{"compound": "amorphous InGaZnO4", "system": "O atom (bonded to 2 In and 1 Ga; 3.05 Å from the defect) at interstitial H (charge +1; as a hydroxyl; nearest metals Zn at 2.3 Å, Ga at 2.4 Å, Zn at 2.8 Å, In at 3.0 Å and Ga at 3.1 Å)", "method": "r2SCAN", "remark": "not checked against measurements; a learned potential made the glass; the structure isn't a minimum in HSE06; includes a lasting rearrangement of the glass; without the cell's charged background, about 0.2 eV higher per unit of positive charge; with the core hole its sign may differ", "initial-state O 1s core-level binding energy shift relative to the O average in the defect-free film [eV]": -0.33, "initial-state O 1s core-level binding energy shift relative to the same atom in the defect-free structure [eV]": 0.20}